Computed values

MoSi2O7 (space group Cc) by r2SCAN+U => shear modulus 26 GPa, Young's modulus 55 GPa
LaNiSb (lanthanum nickel antimonide) (space group P63/mmc, hexagonal) by r²SCAN => shear modulus 34 GPa, Young's modulus 91 GPa
TaAlB4 (tantalum aluminum boride) (space group P6/mmm, hexagonal) by r²SCAN => shear modulus 186 GPa, Young's modulus 443 GPa
MoFe6As4 (molybdenum iron arsenide) (space group I4mm, tetragonal) by r²SCAN => shear modulus 37 GPa, Young's modulus 94 GPa
Sr2BeO3 (strontium beryllium oxide) (space group Cmce, orthorhombic) by r2SCAN+rVV10 => shear modulus 56 GPa, Young's modulus 145 GPa
CdSnI4 (cadmium tin iodide) (space group P-3m1, trigonal) by r2SCAN+rVV10 => shear modulus 8 GPa, Young's modulus 21 GPa
LaNb3O6 (space group P6322) by r²SCAN => shear modulus 92 GPa, Young's modulus 232 GPa
CSiTi3 (space group Cmcm, orthorhombic) by r²SCAN => shear modulus 114 GPa, Young's modulus 281 GPa
Na4W5S20 (sodium tungsten sulfide) (space group P1, triclinic) by r2SCAN+rVV10 => shear modulus 14 GPa, Young's modulus 36 GPa
intermetallic LuPdIn (space group P-62m, hexagonal) by r²SCAN => shear modulus 32 GPa, Young's modulus 88 GPa
MgSi2C2 (space group R-3m) by r²SCAN => shear modulus 147 GPa, Young's modulus 341 GPa
Co7Mo8O48PdSr16 (space group P1, triclinic) by r2SCAN+U => shear modulus 64 GPa, Young's modulus 169 GPa